First-principles data

KSrHfBiO6 [F-43m, #216] (+1.5% biaxial strain in the (111) plane, other dimensions held) was studied in PBE, where its mean distance to the nearest neighbour equals 2.260 Å, its shortest distance from Sr to its first shell of neighbours equals 2.919 Å and its longest distance from Sr to its first shell of neighbours equals 3.015 Å.

Ta5NbN6 [Imm2] (-0.8% biaxial strain in the (001) plane) was studied in PBE, where its lattice constant a equals 5.793 Å, its lattice constant b equals 8.990 Å, its lattice constant c equals 5.263 Å, its density equals 13.11 g/cm³, its mean distance to the nearest neighbour equals 2.089 Å and its shortest distance from Nb to its first shell of neighbours equals 2.056 Å.

BeTe [F-43m, #216] was studied in PBE, where its bulk modulus equals 57 GPa. Measurements on BeTe (F-43m) find a bulk modulus of 66.8 GPa.

Within r²SCAN, LiRu6P4 [P-6m2, #187] is found to have a calculated band gap of 0.00 eV.